crystal & space group & functional & SOC-corrected r2SCAN band gap [eV] \\
\hline
NaAlSeS & No. 9 & r²SCAN + spin-orbit coupling & 3.74 \\
C11H14N2O & C2/c & r²SCAN + spin-orbit coupling & 3.84 \\
BaH2 & No. 194 & r²SCAN + spin-orbit coupling & 2.28 \\
Mg2Si2As3P & No. 5 & r²SCAN + spin-orbit coupling & 1.50 \\